First-principles data

Compound	Method	Formation energy relative to the atom in crystalline Si [eV]	Energy change in the hop [eV]	Migration barrier [eV]
Si diffusion step along the Si(I)-O-Si(III) bridge at the Si(110)-SiO₂ boundary strained by +3.2% (structure C, across 29, 144° Si-O-Si angle)	HSE06	2.29	0.866	2.24